indium monosulfide (space group P6₃/mmc, #194), 2D slab, layer count 3 | PBE+D3(BJ) | mean distance to the closest neighbouring atom: 2.529 Å | thickness t measured between outermost atomic centres: 21.35 Å | average layer-to-layer distance: 8.085 Å
Ge₂N₂O(110) (space group Cmc2₁, #36), 19.7 Å thick layer | GGA-PBEsol | mean distance to the closest neighbouring atom: 1.798 Å | film thickness measured between the outermost atomic centers: 18.17 Å | minimum interatomic distance: 1.746 Å
delta′-niobium nitride(10-10) (space group P6₃/mmc, #194), 5.2 Å thick layer | GGA-PBE | mean distance to the closest neighbouring atom: 2.133 Å | film thickness measured between the outermost atomic centers: 3.790 Å | minimum interatomic distance: 2.117 Å
ScNbPTe₂ (space group R3m, #160), 2D slab, 1L nanosheet | PBE+D3(BJ) | mean distance to the closest neighbouring atom: 2.659 Å | thickness t measured between outermost atomic centres: 6.767 Å | unit cell dimension a: 3.624 Å
CaZrSb₂(11-20) (space group R-3m, #166), 8.4 Å thick layer | GGA-PBE | mean distance to the closest neighbouring atom: 2.911 Å | film thickness measured between the outermost atomic centers: 6.828 Å | minimum interatomic distance: 2.793 Å
IGZO(11-20) (space group R3m, #160), 8.3 Å thick layer | GGA-PBEsol | mean distance to the closest neighbouring atom: 1.946 Å | film thickness measured between the outermost atomic centers: 6.841 Å | minimum interatomic distance: 1.850 Å
diplatinum silicide(10-10) (space group P-62m, #189), 5.6 Å thick layer | GGA-PBEsol | mean distance to the closest neighbouring atom: 2.377 Å | film thickness measured between the outermost atomic centers: 4.053 Å | minimum interatomic distance: 2.360 Å
NbSSe (space group Pm, #6), 2D slab, layer count 2 | PBE+D3(BJ) | mean distance to the closest neighbouring atom: 2.505 Å | thickness t measured between outermost atomic centres: 9.459 Å | average layer-to-layer distance: 6.104 Å
Fe₄Co(001) (space group C2/c, #15), 8.8 Å thick layer | GGA-PBEsol (remark: doubtful) | mean distance to the closest neighbouring atom: 2.300 Å | film thickness measured between the outermost atomic centers: 8.019 Å | minimum interatomic distance: 2.230 Å
CaMgGe(110) (space group F-43m, #216), 9.6 Å thick layer | GGA-PBE | mean distance to the closest neighbouring atom: 2.844 Å | film thickness measured between the outermost atomic centers: 7.611 Å | minimum interatomic distance: 2.781 Å
indium nitride(10-10), 9.3 Å thick layer | GGA-PBE | mean distance to the closest neighbouring atom: 2.119 Å | film thickness measured between the outermost atomic centers: 7.267 Å | minimum interatomic distance: 2.063 Å
TlSe-type thallium indium ditelluride(101), 5.4 Å thick layer | LDA | mean distance to the closest neighbouring atom: 2.867 Å | film thickness measured between the outermost atomic centers: 3.432 Å | minimum interatomic distance: 2.762 Å
EuGe2-type CaSi2 (space group P-3m1), (11-20) surface, 3.9 Å film | GGA-PBEsol | mean distance to the closest neighbouring atom: 2.582 Å | film thickness measured between the outermost atomic centers: 2.025 Å | minimum interatomic distance: 2.321 Å
ScZn3 (space group P63/mmc), (0001) surface, 4.4 Å film | GGA-PBE | mean distance to the closest neighbouring atom: 2.705 Å | film thickness measured between the outermost atomic centers: 2.582 Å | minimum interatomic distance: 2.671 Å
ε-tantalum nitride(10-10) (space group P-62m, #189), 6.0 Å thick layer | GGA-PBE | mean distance to the closest neighbouring atom: 1.983 Å | film thickness measured between the outermost atomic centers: 4.559 Å | minimum interatomic distance: 1.924 Å
NbNi3 (space group Pmmn), (100) surface, 8.5 Å film | GGA-PBE | mean distance to the closest neighbouring atom: 2.515 Å | film thickness measured between the outermost atomic centers: 6.352 Å | minimum interatomic distance: 2.453 Å
Sn₃Te₂Se₄, 2D slab | r²SCAN | mean distance to the closest neighbouring atom: 2.757 Å | thickness t measured between outermost atomic centres: 3.567 Å | unit cell dimension a: 3.947 Å | length of lattice vector b: 20.39 Å | Te–neighbour distance averaged over the 3 closest atoms: 2.924 Å
monoclinic indium monoselenide, 2D slab, layer count 3 | PBE+D3(BJ) | mean distance to the closest neighbouring atom: 2.690 Å | thickness t measured between outermost atomic centres: 12.19 Å | average layer-to-layer distance: 4.466 Å
HfZrSeSTe2, sheet | GGA-PBEsol | mean distance to the closest neighbouring atom: 2.672 Å | thickness t measured between outermost atomic centres: 3.746 Å | unit cell dimension a: 7.535 Å | length of lattice vector b: 13.01 Å | Se–neighbour distance averaged over the 3 closest atoms: 2.669 Å | S–neighbour distance averaged over the 3 closest atoms: 2.547 Å
CrGeTe2 (space group Pnnm), (001) surface, 6.1 Å film | GGA-PBE | mean distance to the closest neighbouring atom: 2.818 Å | film thickness measured between the outermost atomic centers: 4.103 Å | minimum interatomic distance: 2.786 Å
CSi₃(11-20) (space group R3m, #160), 4.9 Å thick layer | GGA-PBEsol | mean distance to the closest neighbouring atom: 1.979 Å | film thickness measured between the outermost atomic centers: 4.489 Å | minimum interatomic distance: 1.808 Å
full-Heusler LiPd₂Ge(110), 6.4 Å thick layer | GGA-PBEsol | mean distance to the closest neighbouring atom: 2.520 Å | film thickness measured between the outermost atomic centers: 5.101 Å | minimum interatomic distance: 2.412 Å
B8 aluminum arsenide(11-20), 5.6 Å thick layer | GGA-PBEsol | mean distance to the closest neighbouring atom: 2.507 Å | film thickness measured between the outermost atomic centers: 4.365 Å | minimum interatomic distance: 2.503 Å
1T-tantalum disulfide, 2D slab, 1L nanosheet | r²SCAN+D3(BJ) | mean distance to the closest neighbouring atom: 2.468 Å | thickness t measured between outermost atomic centres: 3.035 Å | unit cell dimension a: 3.372 Å